Computed values

formula & system & method & remark & quadrupole coupling C_Q of ¹⁷O [MHz] & field-gradient asymmetry η \\
\hline
InGaZnO$_{4}$ (amorphous, low density, 5.24 g/cm³) & O atom (bonded to 1 In, 1 Ga and 1 Zn; 3.54 Å from the defect) at an O vacancy holding one H (charge -1; as H on metal; the missing O was bonded to 2 Ga and 2 Zn; nearest metals Ga at 1.8 Å, Zn at 2.5 Å, Ga at 2.9 Å, In at 3.3 Å and Zn at 3.5 Å) & r2SCAN & such values missed their lab check; a learned potential made the glass; it may ionize in a larger cell; metals trap two of the electrons, and in HSE06 such forms are almost never as stable as charge +1; includes a lasting rearrangement of the glass & 4.36 & 0.23 \\